Crystal	Space group	System	Theory	Remark	Average electron effective mass [mₑ]
CdPbS2O6	No. 6	+1.5% (001) biaxial strain, out-of-plane dimension fixed	revPBE	-	1.08
TiHf3O8	No. 38	-	r2SCAN	doubtful	2.62